Calculated properties

At the DFT-r2SCAN level, a Ga atom (bonded to 4 O; 2.94 Å from the defect) at interstitial H (charge -1; as H on metal; nearest metals In at 1.8 Å, In at 2.0 Å, Ga at 2.7 Å, Ga at 2.9 Å and Ga at 3.0 Å) in amorphous InGaO_x (In/Ga = 1/2) (remark: such values missed their lab check; a learned potential made the glass; usually not the lowest form at this charge) shows a NQCC C_Q for Ga-71 of 15.7 MHz and an EFG tensor asymmetry of 0.84.